Relaxed structures from a DFT study of Ga on Al's site near the interface of Al2O3 on Al0.25Ga0.75N(0001)

They can include metastable forms and reference structures, such as a clean host or a free molecule. Learned potentials proposed many of the starting structures, and made any amorphous part.

A periodic cell (Al70Ga57H4N75O79, charge -2), relaxed in HSE06:
285
Lattice="11.4785 0 0 -0.4415 11.47 0 -0.3357 -0.4538 23.5157" pbc="T T T"
N 3.493 0.888 0.016
N 5.579 3.18 0.049
N 8.725 2.4 0.147
N 2.528 3.997 0.113
N 10.951 4.801 0.087
N 7.847 5.498 0.07
N 0.802 10.094 0.053
N 0.357 1.685 0.192
N 4.714 6.293 0.205
N 6.925 8.592 0.179
N 3.948 9.33 0.243
N 6.536 0.164 0.31
N 1.738 7.084 0.268
N 10.047 7.845 0.298
N 9.117 10.919 0.31
Al 5.175 1.46 0.725
Ga 2.182 2.181 0.719
Ga 10.478 3.016 0.734
Ga 7.35 3.722 0.683
Ga 2.567 10.625 0.748
Ga 4.317 4.466 0.759
Ga 1.217 5.255 0.786
Ga 9.577 6.003 0.79
Ga 6.541 6.763 0.776
Al 3.487 7.575 0.838
Ga 0.356 8.354 0.837
Al 5.666 9.834 0.85
Ga 10.957 11.343 0.795
Al 8.287 0.718 0.868
Ga 8.673 9.089 0.88
N 8.239 0.683 2.745
N 5.166 1.394 2.666
N 2.147 2.17 2.691
N 10.512 2.974 2.69
N 7.394 3.728 2.682
N 4.309 4.491 2.717
N 1.234 5.304 2.741
N 9.61 6.016 2.747
N 6.519 6.799 2.73
N 3.393 7.561 2.723
N 5.657 9.89 2.734
N 2.547 10.669 2.708
N 10.943 11.374 2.736
N 0.388 8.308 2.779
N 8.723 9.089 2.797
Al 6.499 0.183 3.328
Al 3.437 0.932 3.329
Ga 0.358 1.701 3.349
Ga 8.733 2.477 3.345
Ga 5.633 3.197 3.314
Ga 2.542 3.978 3.337
Ga 4.747 6.283 3.347
Ga 3.863 9.366 3.337
Ga 10.945 4.749 3.373
Ga 7.832 5.505 3.352
Al 1.675 7.044 3.366
Ga 10.064 7.805 3.376
Ga 6.951 8.578 3.396
Ga 0.803 10.118 3.386
Ga 9.16 10.888 3.382
N 6.516 0.179 5.222
N 3.397 0.897 5.24
N 0.303 1.725 5.303
N 8.78 2.478 5.3
N 5.636 3.217 5.266
N 2.536 3.975 5.282
N 10.921 4.708 5.325
N 7.81 5.547 5.302
N 4.789 6.312 5.298
N 1.656 7.033 5.26
N 10.027 7.836 5.321
N 6.984 8.56 5.341
N 3.833 9.386 5.28
N 0.818 10.13 5.325
N 9.167 10.837 5.328
Ga 8.281 0.68 5.916
Ga 5.17 1.43 5.892
Ga 2.09 2.194 5.948
Ga 7.408 3.735 5.911
Ga 4.307 4.505 5.895
Ga 9.605 6.023 5.932
Al 6.524 6.804 5.907
Ga 3.422 7.58 5.91
Ga 0.34 8.33 5.93
Al 8.729 9.085 5.928
Ga 5.625 9.868 5.903
Al 2.544 10.631 5.915
Ga 11.382 -0.079 5.96
Al 10.5 2.966 5.953
Ga 1.216 5.248 5.955
N 5.155 1.448 7.83
N 7.427 3.706 7.85
N 4.25 4.492 7.827
N 6.524 6.803 7.789
N 3.425 7.62 7.848
N 8.744 9.103 7.817
N 5.578 9.873 7.837
N 2.56 10.604 7.805
N -0.067 -0.049 7.907
N 8.277 0.707 7.86
N 2.051 2.224 7.91
N 10.495 2.92 7.857
N 1.247 5.217 7.911
N 9.624 6.01 7.868
N 0.335 8.323 7.863
Ga 5.616 3.239 8.44
Ga 4.743 6.294 8.421
Ga 6.951 8.618 8.435
Ga 6.492 0.19 8.491
Ga 3.392 0.918 8.508
Al 0.32 1.694 8.549
Al 8.74 2.454 8.453
Al 2.553 3.963 8.514
Ga 7.84 5.524 8.47
Ga 1.66 7.046 8.5
Ga 10.052 7.799 8.51
Al 3.849 9.375 8.462
Ga 0.805 10.096 8.539
Ga 9.184 10.894 8.505
Ga 10.925 4.728 8.566
N 8.755 2.471 10.31
N 4.749 6.271 10.334
N 3.854 9.408 10.345
N 6.448 0.193 10.43
N 5.595 3.276 10.361
N 2.642 3.934 10.416
N 7.812 5.542 10.407
N 1.659 7.033 10.416
N 10.047 7.777 10.449
N 6.928 8.696 10.359
N 9.196 10.895 10.446
N 3.379 0.873 10.45
N 0.289 1.673 10.47
N 10.899 4.719 10.546
N 0.846 10.057 10.496
Ga 7.402 3.717 10.914
Ga 5.127 1.509 11.01
Al 4.358 4.552 11.011
Ga 6.489 6.859 10.954
Ga 3.444 7.588 10.961
Ga 8.732 9.118 11.002
Al 5.585 9.901 10.99
Ga 8.261 0.708 11.066
Ga 2.065 2.174 11.116
Al 10.445 2.92 11.109
Ga 1.288 5.166 11.102
Ga 0.343 8.255 11.135
Al 2.566 10.595 11.108
Ga -0.07 -0.16 11.171
Ga 9.541 6.018 11.179
H 8.129 0.649 12.599
O 7.279 3.452 12.742
O 2.052 5.708 12.702
O 6.644 7.351 12.703
O 3.898 7.584 12.738
O 5.374 9.89 12.738
O 4.842 1.999 12.831
O 10.071 2.686 12.805
O 4.692 4.765 12.762
O 9.064 8.997 12.823
O 2.645 10.726 12.903
O 2.035 1.821 12.997
O 9.037 6.144 13.005
O 0.226 7.962 13.048
O -0.25 10.787 12.979
Ga 0.57 3.43 13.498
Al 5.671 3.442 13.614
Al 8.177 7.668 13.563
Al 3.721 6.075 13.678
Al 5.326 8.23 13.669
Al 8.624 2.837 13.792
Al 0.971 6.523 13.835
Al 4.187 10.658 13.843
Al 10.594 9.273 13.919
Al 3.464 1.992 13.982
Al 1.602 -0.184 14.119
O 8.649 1.256 14.678
O -0.272 5.599 14.669
O 5.534 0.376 14.818
Al 9.394 5.742 14.769
O 5.054 6.712 14.802
O 6.943 8.528 14.763
O 4.178 3.412 14.854
O 2.394 6.37 14.914
O 4.251 9.257 14.895
O 6.761 2.913 15.046
O 9.079 3.992 15.033
O 9.524 7.64 15.003
O 3.136 0.602 15.076
O 0.43 0.823 15.095
O 0.764 9.734 15.116
O 9.467 10.212 15.116
Al 10.159 0.467 15.255
Al 7.029 1.057 15.437
O 0.832 3.375 15.444
O 7.512 5.849 15.531
Al 7.999 9.514 15.834
Al 6.408 7.168 15.924
Al 7.537 4.153 16.157
Al -0.103 4.741 16.309
Al 4.507 0.72 16.371
O 7.235 10.968 16.417
Al 0.526 1.952 16.559
Al 4.334 3.84 16.576
Al 2.286 6.357 16.631
Al 3.995 8.995 16.571
O 10.3 1.256 16.811
O 9.735 5.712 16.82
Al 0.974 9.219 16.771
Al 9.604 7.491 16.901
O 2.448 8.131 16.889
O 6.144 1.327 17.032
O 7.974 8.206 17.028
O 3.816 2.248 17.161
O 5.925 4.396 17.207
O 0.72 6.004 17.187
O 5.259 7.87 17.203
O 10.814 8.776 17.295
O 3.97 10.631 17.324
O 3.291 5.091 17.363
O -0.26 3.403 17.567
O 8.482 3.706 17.664
Al 7.157 0.271 17.92
Al 9.6 2.385 17.951
O 1.483 1.378 18.057
O 1.566 9.877 18.383
Al 9.09 5.249 18.543
O 8.465 1.102 18.653
Al 3.251 2.237 18.821
O 9.732 7.114 18.875
Al 5.07 7.569 18.939
Al 5.899 4.536 19.014
Al 10.283 9.198 18.971
Al 1.503 -0.049 19.134
O 5.906 10.705 19.102
O 8.691 10.019 19.232
Al 4.087 10.573 19.216
O -0.64 10.921 19.207
Al 0.272 3.335 19.322
O 2.106 3.589 19.265
Al 2.96 5.2 19.281
O 4.68 5.912 19.344
O 3.764 8.738 19.288
O 1.768 6.577 19.428
O 3.405 0.536 19.49
O 10.525 2.058 19.5
O 4.788 3.208 19.544
O 10.633 4.821 19.532
Al 1.961 8.389 19.496
Al 9.828 0.387 19.555
O 7.526 5.112 19.571
Al -0.134 6.553 19.614
Al 7.112 9.591 19.708
O 6.492 8.006 19.805
O 0.141 8.421 19.919
O 1.576 -0.318 21.038
O 6.705 1.998 21.232
O 0.539 3.497 21.224
O 3.061 5.021 21.2
O 3.991 10.54 21.2
O 9.275 0.522 21.289
O 2.049 8.623 21.332
O 3.414 2.201 21.442
Al 5.223 2.864 21.416
O 10.849 6.296 21.428
Al 3.19 0.38 21.546
O 8.923 3.764 21.476
O 5.8 4.673 21.457
Al 7.588 5.04 21.503
O 7.238 9.66 21.486
O 8.024 6.835 21.598
O 4.826 7.558 21.607
O 10.035 9.192 21.603
Al 0.478 9.526 21.611
Al 2.233 3.543 21.738
Al 10.591 4.474 21.657
Al 6.628 7.983 21.747
Al 8.327 2.037 21.764
Al 4.479 5.811 21.852
Al 3.672 8.925 21.887
Al 9.648 7.447 21.978
Al 8.749 10.383 22.003
H 0.021 1.213 22.688
H 6.223 -0.306 22.802
H 1.365 6.653 22.764

A periodic cell (Al141Ga113H8N150O158), relaxed in HSE06:
570
Lattice="11.037 11.47 0 -11.92 11.47 0 -0.3357 -0.4538 23.5157" pbc="T T T"
N -8.433 12.357 0.019
N 3.046 12.356 0.019
N -6.348 14.65 0.048
N 5.131 14.651 0.048
N 2.526 3.999 0.122
N -0.532 4.795 0.119
N -3.639 5.496 0.074
N 0.798 10.092 0.068
N 2.084 15.469 0.123
N -0.974 16.266 0.119
N -4.082 16.966 0.075
N 0.356 21.562 0.067
N 0.353 1.684 0.206
N 4.706 6.291 0.21
N -4.562 8.595 0.191
N 6.916 8.595 0.19
N -0.088 13.154 0.207
N -3.2 13.87 0.159
N 8.279 13.87 0.158
N 4.266 17.762 0.211
N 1.731 7.083 0.286
N -1.442 7.845 0.33
N -7.534 9.331 0.259
N 3.943 9.33 0.257
N -2.368 10.923 0.332
N 9.11 10.923 0.33
N -5.389 11.635 0.324
N 6.089 11.635 0.323
N 1.29 18.553 0.286
N -1.884 19.316 0.329
Al -6.751 12.93 0.731
Al 4.728 12.93 0.731
Ga -9.741 13.65 0.727
Ga 1.738 13.65 0.727
Ga -4.576 15.19 0.691
Ga 6.903 15.19 0.69
Ga -1.006 3.007 0.755
Ga 1.218 5.255 0.807
Ga -1.911 6.001 0.811
Ga -4.944 6.765 0.784
Ga -8.917 10.625 0.761
Ga 2.562 10.625 0.761
Ga -0.526 11.341 0.81
Ga -1.448 14.478 0.755
Ga -7.605 15.935 0.77
Ga 3.874 15.936 0.77
Ga 0.776 16.726 0.807
Ga -2.353 17.472 0.81
Ga -5.387 18.235 0.784
Ga -0.968 22.811 0.81
Al 3.482 7.575 0.851
Ga 0.351 8.354 0.856
Ga -2.816 9.094 0.901
Ga 8.662 9.095 0.9
Al -5.818 9.837 0.866
Al 5.66 9.837 0.864
Al -3.641 12.19 0.885
Al 7.837 12.19 0.884
Al 3.041 19.046 0.851
Ga -0.091 19.824 0.855
N -0.969 2.971 2.709
N 4.308 4.492 2.73
N -4.962 6.8 2.74
N 6.516 6.8 2.739
N 3.392 7.562 2.738
N -8.934 10.67 2.723
N 2.545 10.67 2.723
N -6.756 12.865 2.676
N 4.723 12.865 2.676
N -9.773 13.64 2.703
N 1.706 13.64 2.703
N -1.411 14.441 2.709
N -4.529 15.197 2.691
N 6.95 15.197 2.691
N 3.867 15.962 2.73
N 2.951 19.032 2.738
N 1.233 5.303 2.761
N -1.873 6.015 2.766
N 0.387 8.308 2.797
N -2.76 9.091 2.818
N 8.718 9.091 2.817
N -5.825 9.892 2.752
N 5.653 9.892 2.75
N -0.536 11.372 2.753
N 10.942 11.372 2.753
N -3.685 12.154 2.763
N 7.794 12.154 2.763
N 0.792 16.773 2.761
N -2.315 17.485 2.766
N -0.055 19.778 2.796
Ga 2.543 3.977 3.346
Ga -7.617 9.368 3.348
Ga 3.862 9.367 3.348
Al -5.424 11.654 3.339
Al 6.055 11.654 3.338
Al -8.484 12.402 3.337
Al 2.996 12.402 3.337
Ga -6.289 14.665 3.32
Ga 5.191 14.665 3.32
Ga 2.102 15.447 3.345
Ga 0.359 1.699 3.355
Ga -0.535 4.748 3.381
Ga -3.653 5.504 3.358
Ga 4.746 6.284 3.353
Al 1.676 7.045 3.376
Ga -1.416 7.807 3.384
Ga -4.532 8.58 3.407
Ga 6.947 8.58 3.406
Ga 0.803 10.117 3.398
Ga -2.321 10.89 3.393
Ga 9.158 10.89 3.393
Ga -0.082 13.169 3.355
Ga -3.192 13.947 3.354
Ga 8.287 13.947 3.354
Ga -0.977 16.218 3.381
Ga -4.095 16.974 3.357
Ga 4.305 17.755 3.353
Al 1.234 18.515 3.376
Ga -1.858 19.277 3.383
Ga 0.361 21.587 3.398
N -5.404 11.649 5.24
N 6.077 11.649 5.24
N 0.309 1.722 5.314
N -2.699 2.477 5.314
N 2.539 3.977 5.299
N -0.555 4.707 5.342
N -3.671 5.545 5.313
N -6.688 6.315 5.311
N 4.791 6.314 5.311
N 1.661 7.036 5.276
N -1.447 7.839 5.335
N -7.644 9.387 5.3
N 3.836 9.387 5.299
N -10.657 10.127 5.344
N 0.822 10.127 5.344
N -2.309 10.839 5.346
N 9.17 10.839 5.346
N -8.52 12.367 5.256
N 2.96 12.367 5.255
N -0.133 13.192 5.314
N -3.142 13.946 5.314
N -6.281 14.684 5.279
N 5.2 14.685 5.279
N 2.099 15.447 5.299
N -0.997 16.177 5.341
N -4.113 17.015 5.312
N 1.219 18.505 5.275
N -1.889 19.308 5.334
N -4.494 8.562 5.358
N 6.985 8.562 5.357
Ga 2.093 2.193 5.944
Al -0.978 2.958 5.945
Ga -4.067 3.734 5.916
Ga 4.315 4.507 5.889
Ga 1.219 5.254 5.949
Ga -1.877 6.027 5.921
Al -4.952 6.806 5.909
Al 6.527 6.806 5.909
Ga -8.053 7.582 5.915
Ga 3.426 7.582 5.914
Ga 0.344 8.328 5.936
Al -2.747 9.086 5.931
Al 8.732 9.086 5.93
Ga -5.851 9.868 5.912
Ga 5.629 9.869 5.911
Al -8.931 10.632 5.924
Al 2.548 10.631 5.921
Ga -3.639 12.149 5.921
Ga 7.842 12.151 5.922
Ga -6.749 12.899 5.899
Ga 4.733 12.9 5.897
Ga 1.652 13.662 5.942
Al -1.42 14.428 5.944
Ga -4.51 15.204 5.914
Ga 3.875 15.977 5.889
Ga 0.777 16.724 5.948
Ga -2.319 17.496 5.92
Ga -0.098 19.798 5.936
Ga -0.092 -0.08 5.961
Ga -0.534 11.389 5.96
N 4.267 4.497 7.831
N -4.947 6.808 7.798
N 6.532 6.808 7.797
N -2.727 9.1 7.828
N 8.752 9.1 7.827
N -8.914 10.608 7.825
N 2.566 10.606 7.822
N 4.721 12.917 7.848
N 3.828 15.967 7.831
N -0.058 -0.049 7.92
N 2.056 2.229 7.923
N -0.98 2.907 7.857
N -4.041 3.702 7.869
N 1.25 5.228 7.926
N -1.861 6.014 7.863
N -8.048 7.622 7.868
N 3.431 7.623 7.868
N 0.348 8.317 7.886
N -5.896 9.876 7.86
N 5.585 9.877 7.859
N -0.501 11.419 7.919
N -3.639 12.174 7.88
N 7.844 12.177 7.882
N -6.763 12.916 7.85
N 1.617 13.697 7.921
N -1.424 14.375 7.856
N -4.487 15.172 7.867
N 0.808 16.696 7.926
N -2.304 17.483 7.862
N -0.095 19.787 7.885
Ga -6.722 6.299 8.414
Ga 4.757 6.299 8.413
Ga -4.519 8.62 8.436
Ga 6.96 8.619 8.436
Ga -6.297 14.706 8.436
Ga 5.186 14.708 8.436
Al 0.329 1.691 8.541
Al -2.73 2.451 8.457
Al 2.57 3.971 8.477
Ga -0.573 4.72 8.503
Ga -3.638 5.525 8.465
Ga 1.678 7.054 8.506
Ga -1.421 7.795 8.504
Al -7.624 9.379 8.467
Al 3.857 9.379 8.465
Ga -10.671 10.095 8.535
Ga 0.809 10.096 8.534
Ga -2.286 10.888 8.498
Ga 9.195 10.887 8.498
Ga -5.423 11.662 8.498
Ga 6.061 11.662 8.497
Ga -8.527 12.392 8.508
Ga 2.959 12.39 8.5
Al -0.112 13.16 8.536
Al -3.178 13.918 8.45
Al 2.131 15.441 8.475
Ga -1.015 16.189 8.501
Ga -4.08 16.994 8.465
Ga 1.236 18.525 8.505
Ga -1.863 19.264 8.504
N -2.701 2.473 10.34
N -6.709 6.279 10.335
N 4.77 6.279 10.334
N -3.155 13.937 10.331
N 2.65 3.982 10.389
N -3.666 5.54 10.414
N -4.54 8.701 10.371
N 6.94 8.699 10.37
N -7.626 9.413 10.365
N 3.857 9.414 10.363
N -2.264 10.888 10.447
N 9.217 10.885 10.445
N -6.321 14.742 10.372
N 5.164 14.743 10.374
N 2.211 15.45 10.386
N -4.109 17.007 10.414
N 0.303 1.684 10.494
N -0.604 4.702 10.475
N 1.694 7.03 10.481
N -1.415 7.763 10.452
N -10.628 10.044 10.501
N 0.853 10.047 10.501
N -5.464 11.675 10.459
N 6.026 11.674 10.458
N -8.555 12.362 10.478
N 2.939 12.357 10.467
N -0.137 13.154 10.488
N -1.048 16.166 10.474
N 1.251 18.499 10.478
N -1.858 19.229 10.451
Ga -4.071 3.72 10.913
Ga 1.233 5.202 10.89
Ga -4.52 15.187 10.91
Ga 0.789 16.669 10.883
Al -1.021 2.935 11.041
Al 4.38 4.563 10.985
Ga -4.974 6.869 10.957
Ga 6.505 6.868 10.957
Ga -7.985 7.596 10.97
Ga 3.497 7.599 10.968
Ga -2.731 9.111 10.999
Ga 8.749 9.108 10.997
Al -5.887 9.908 10.985
Al 5.596 9.908 10.985
Ga -6.799 12.984 11.023
Ga 4.693 12.982 11.018
Ga 1.655 13.69 11.038
Al -1.476 14.398 11.021
Al 3.942 16.032 10.987
Ga 2.084 2.232 11.064
Ga 0.342 8.258 11.144
Al -8.926 10.602 11.11
Al 2.559 10.602 11.107
Ga -3.645 12.159 11.054
Ga 7.844 12.16 11.053
Ga -0.102 19.726 11.145
Ga -1.94 6.014 11.17
Ga -11.977 11.288 11.182
Ga -0.499 11.289 11.18
Ga -2.383 17.481 11.172
H -3.626 12.186 12.594
H 7.877 12.192 12.593
O 1.154 4.994 12.72
O -4.871 7.352 12.721
O 6.608 7.351 12.722
O -6.146 9.905 12.726
O 5.335 9.907 12.726
O -4.599 14.847 12.743
O 6.905 14.851 12.748
O 0.725 16.482 12.715
O -7.601 7.478 12.774
O 3.882 7.484 12.771
O -2.402 8.965 12.821
O -7.182 13.491 12.843
O 4.337 13.481 12.841
O -1.574 14.411 12.839
O -7.195 16.23 12.753
O 4.29 16.228 12.756
O -2.846 20.436 12.819
O -1.07 2.98 12.868
O -8.885 10.788 12.907
O 2.599 10.79 12.903
O 1.881 2.431 12.989
O -2.47 6.118 13.006
O 0.241 7.881 13.049
O -0.237 10.736 12.989
O 1.498 13.822 12.96
O -2.91 17.59 13.008
O -0.203 19.352 13.048
O -0.678 22.202 12.99
Al -3.313 7.652 13.555
Al -6.234 14.854 13.626
Al 5.266 14.857 13.625
Al -3.756 19.125 13.557
Al 0.515 3.562 13.665
Al -6.151 8.291 13.692
Al 5.33 8.294 13.692
Ga 0.077 14.959 13.66
Al -2.718 2.854 13.752
Al 3.994 6.045 13.795
Al 0.837 6.375 13.785
Al -7.311 10.732 13.833
Al 4.17 10.73 13.836
Al -3.199 14.323 13.762
Al 3.549 17.511 13.801
Al 0.397 17.849 13.793
Al -0.896 9.202 13.944
Al -1.341 20.671 13.943
Al -8.591 13.625 13.982
Al 2.934 13.596 13.977
Al -10.336 11.152 14.192
Al 1.145 11.165 14.185
O -0.363 5.365 14.601
O 2.412 6.171 14.649
O -3.227 12.747 14.628
O 8.26 12.751 14.62
O -0.807 16.903 14.653
O 1.969 17.64 14.665
Al -2.144 5.71 14.795
O -4.504 8.563 14.752
O 6.968 8.564 14.753
O -6.371 11.869 14.815
O 5.112 11.867 14.819
O 3.728 14.972 14.848
Al -2.588 17.19 14.799
O -6.366 6.779 14.908
O 5.11 6.779 14.909
O -7.229 9.304 14.867
O 4.251 9.303 14.867
O -7.755 14.983 14.85
O -1.883 7.606 14.99
O 2.675 12.138 14.998
O -8.814 12.153 14.994
O -2.35 19.089 14.996
O 0.449 0.801 15.069
O -2.443 3.959 15.053
O 0.748 9.666 15.128
O -1.991 10.201 15.115
O 9.486 10.2 15.112
O 0.004 12.299 15.054
O -5.201 14.38 15.071
O 6.271 14.379 15.079
O -2.88 15.435 15.05
O 0.309 21.119 15.128
Al -1.745 11.924 15.258
Al 9.734 11.92 15.26
O 0.842 3.354 15.4
Al -4.869 12.546 15.435
Al 6.615 12.552 15.433
O -3.952 5.851 15.534
O 0.422 14.847 15.454
O -4.396 17.322 15.538
Al -3.46 9.541 15.837
Al 8.019 9.539 15.834
Al -4.963 7.24 16.005
Al 6.512 7.241 16.006
Al -3.968 4.138 16.184
Al -4.41 15.61 16.186
Al -0.119 4.741 16.329
Al 2.358 6.346 16.42
O -4.203 11.005 16.406
O 7.283 11.009 16.402
Al -7.401 12.22 16.354
Al 4.085 12.215 16.361
Al -0.567 16.234 16.354
Al 1.913 17.81 16.437
Al 0.554 1.932 16.56
Al -7.449 9.024 16.555
Al 4.03 9.024 16.556
Al 0.108 13.402 16.576
Al -7.565 15.324 16.592
Al 3.917 15.317 16.591
O -8.965 8.096 16.732
O 2.512 8.1 16.727
O -1.163 1.287 16.781
O -1.73 5.693 16.822
Al 0.99 9.113 16.773
O -1.604 12.751 16.785
O -2.182 17.172 16.842
Al 0.547 20.577 16.778
O 0.746 6.135 16.875
Al -1.832 7.473 16.911
O 0.312 17.601 16.939
Al -2.287 18.95 16.922
O -3.489 8.175 16.98
O -5.762 12.802 17.031
O 5.721 12.8 17.034
O -3.942 19.65 16.988
O -8.1 13.729 17.14
O 3.381 13.723 17.143
O -6.167 7.942 17.221
O 5.306 7.939 17.222
O -5.986 15.877 17.232
O 5.495 15.876 17.232
O 3.273 5.111 17.288
O -0.67 8.776 17.303
O -7.523 10.657 17.298
O 3.958 10.653 17.302
O 2.838 16.574 17.292
O -1.116 20.247 17.306
O -0.202 3.413 17.556
O -0.659 14.884 17.566
O -2.981 3.703 17.669
O -3.428 15.172 17.672
Al 6.732 11.749 17.927
Al -4.753 11.752 17.928
Al -1.863 2.384 17.955
O -10.41 12.798 18.004
O 1.066 12.796 18.008
Al -2.307 13.855 17.958
O -9.913 9.804 18.365
O 1.564 9.804 18.364
Al -2.397 5.245 18.561
O -3.431 12.57 18.648
O 8.05 12.572 18.648
Al -2.844 16.716 18.57
Al -8.657 13.703 18.817
Al 2.825 13.704 18.821
O -1.753 7.115 18.865
Al -6.414 7.583 18.945
Al 5.063 7.582 18.946
O -2.196 18.597 18.88
Al -1.2 9.208 18.979
Al -1.642 20.675 18.986
O -5.577 10.706 19.088
O 5.904 10.704 19.087
Al -10.4 11.383 19.105
Al 1.079 11.382 19.108
Al -6.034 16.013 19.053
Al 5.447 16.015 19.052
O 2.104 3.592 19.219
Al 2.924 5.22 19.247
O -2.796 10.017 19.223
O 8.682 10.019 19.224
Al -7.396 10.568 19.214
Al 4.084 10.566 19.216
O -0.635 10.922 19.189
O 1.661 15.06 19.222
O -1.076 22.392 19.19
Al 0.276 3.364 19.339
O 4.646 5.918 19.302
O -7.738 8.732 19.265
O 3.737 8.729 19.266
Al -0.17 14.835 19.346
Al 2.486 16.687 19.251
O 4.208 17.39 19.305
O 1.682 6.563 19.361
O 1.252 18.034 19.383
O -0.924 2.063 19.484
O -0.837 4.843 19.501
Al 1.94 8.366 19.53
O -8.524 11.993 19.473
O 2.955 11.992 19.474
O -1.369 13.532 19.489
O -7.136 14.664 19.534
O 4.342 14.666 19.535
O -1.283 16.315 19.51
Al 1.504 19.837 19.534
O -3.952 5.118 19.577
Al -2.078 11.86 19.57
Al 9.403 11.861 19.569
O -4.398 16.588 19.581
Al -0.187 6.573 19.696
Al -4.374 9.605 19.73
Al 7.106 9.602 19.729
Al -0.622 18.045 19.696
O -4.992 8.016 19.813
O 6.484 8.015 19.814
O 0.115 8.428 19.96
O -0.32 19.9 19.962
O -10.339 11.124 21.022
O 1.14 11.121 21.023
O 0.541 3.529 21.221
O 3.039 5.038 21.177
O -7.498 10.529 21.193
O 3.979 10.526 21.193
O -5.213 13.475 21.23
O 6.265 13.474 21.23
O 0.099 14.999 21.225
O 2.605 16.502 21.18
O 2.042 8.586 21.349
O -2.64 11.996 21.295
O 8.84 11.998 21.294
O -9.433 8.592 21.352
O -8.521 13.671 21.431
O 2.958 13.669 21.43
Al -6.703 14.326 21.422
Al 4.776 14.328 21.423
O -6.137 16.149 21.43
O 5.346 16.15 21.43
O -2.552 3.766 21.482
Al -3.896 5.043 21.518
O -0.673 6.286 21.46
O -4.251 9.673 21.501
O 7.228 9.672 21.5
O -2.994 15.237 21.483
Al -4.34 16.513 21.522
O -1.11 17.759 21.463
O -3.47 6.841 21.611
O -6.663 7.557 21.605
O 4.814 7.555 21.604
O -1.462 9.195 21.629
Al 0.469 9.517 21.633
Al -8.741 11.843 21.551
Al 2.738 11.842 21.551
O -3.912 18.31 21.612
O -1.904 20.666 21.625
Al 0.03 20.988 21.632
Al -0.894 4.464 21.716
Al -1.336 15.938 21.715
Al 2.234 3.554 21.753
Al -4.863 7.991 21.76
Al 6.615 7.99 21.76
Al -3.597 13.508 21.779
Al 7.881 13.508 21.778
Al 1.793 15.022 21.754
Al 4.46 5.81 21.859
Al -7.812 8.923 21.908
Al 3.663 8.92 21.906
Al 4.022 17.281 21.859
Al -1.859 7.457 22.019
Al -2.739 10.392 22.028
Al 8.74 10.393 22.026
Al -2.3 18.928 22.017
H 0.011 1.208 22.703
H -0.431 12.679 22.703
H 1.365 6.653 22.783
H -5.696 11.16 22.816
H 5.782 11.161 22.815
H 0.923 18.123 22.783
